Simulation summary

formula  space group  method  result
Ba3Sc2O5F2  I4/mmm  HSE06  average volume per atom 16.5 Å3/atom
D019 Ir3W  -  r²SCAN  calculated density 21.88 g/cm3; energy relative to competing phases -65 meV/atom; E_coh 7.69 eV atom⁻¹; density of states at the Fermi level 0.50 per eV per atom